First-principles data

PBEsol gives AgRaSH (space group P4/nmm, No. 129) an ε(0) of 16.0.
PBEsol predicts that GaLaSrO4 (space group I4mm, No. 107) (with the lattice vectors of SrLaAlO4) has an ε(0) of 22.8. When unstrained GaLaSrO4 (I4/mmm) is measured, the static permittivity is 22.
r2SCAN predicts that NpNa5O6 (space group C2/m, No. 12) has an ε(0) of 11.2.
PBEsol gives ferruccite (NaBF4) (space group Cmcm) (-1.2% uniaxial strain along [001]) an ε(0) of 4.5.
PBEsol gives PtNiSr2O6 (space group P-3m1, No. 164) (remark: doubtful) an ε(0) of 19.4.
PBEsol predicts that OsNaCsO4 (space group I-4, No. 82) (remark: doubtful) has an ε(0) of 4.8.
PBEsol gives ULi6O6 (space group R-3m, No. 166) (+3% isotropic strain within the (0001) plane) an ε(0) of 7.4.
SG4 gives SrLa2SnO6 (space group R-3) an ε(0) of 18.7.
LDA predicts that wurtzite AlP (space group P63mc) (-2.25% biaxial strain in the (0001) plane, other dimensions held) has an ε(0) of 10.4. In experiments on unstrained AlP (zincblende, F-43m), the static permittivity is 9.8.
PBEsol predicts that LaSO (space group Cmce, No. 64) has an ε(0) of 15.6.
PBEsol predicts that double perovskite WCdBa2O6 (at 3 GPa) has an ε(0) of 36.6.
PBEsol predicts that Li3GaN2 (space group Ia-3) (-3% biaxial strain in the (110) plane) has an ε(0) of 10.7.
PBEsol predicts that RbHSe (space group P21/m) has an ε(0) of 6.3.
LDA gives BeO (space group P42/mnm, No. 136) an ε(0) of 6.6. As measured, BeO (P63mc) has a static permittivity of 6.8 (ceramic).
PBEsol gives CuAu-ordered InGaP2 (space group P-4m2) (remark: doubtful) an ε(0) of 14.0.
r²SCAN+D4 predicts that LiSb3O4Cl2 (space group Amm2) has an ε(0) of 35.4.
PBEsol gives SnZnO3 (space group R32, No. 155) (remark: doubtful) an ε(0) of 14.9.
r²SCAN+D3(BJ) gives C5H5NSe3 (space group P-1, No. 2) (remark: doubtful) an ε(0) of 5.0.
PBEsol predicts that FeC4N6 (space group P42/mnm) (remark: doubtful) has an ε(0) of 5.4.
PBEsol predicts that Mg2SnSiN4 (space group I-4) (-4.5% biaxial strain in the (001) plane, other dimensions held) has an ε(0) of 8.5.
PBEsol predicts that GeSiO3 (space group P2/c, No. 13) (with the lattice vectors of SnSiO3) has an ε(0) of 9.8.
PBEsol gives rock-salt RbF an ε(0) of 6.9. Experimentally, RbF (Fm-3m) has a static permittivity of 6.5 (table mostly at 300 K).
PBEsol gives AcLi2NaP2 (space group P-3m1, No. 164) (remark: doubtful) an ε(0) of 24.9.
PBEsol gives Pb2SrTe3 (space group P-3m1, No. 164) (remark: doubtful) an ε(0) of 45.0.